DFT results

r2SCAN+SOC run on B4NP2Sb (space group P3m1) finished: volume = 11.9 Å³/atom
SevenNet-l3i5 (machine-learned potential) run on CrCdInF6 (space group P312, no. 149) finished: volume = 18.0 Å³/atom
PET-OMat-S (machine-learned potential) run on PdPt2Sb2 (space group R-3m, no. 166) (remark: without LO-TO splitting) finished: top optical phonon = 170 cm-1
PET-MAD-S 1.6 (machine-learned potential) run on VRuBi (space group F-43m, no. 216) finished: volume = 19.3 Å³/atom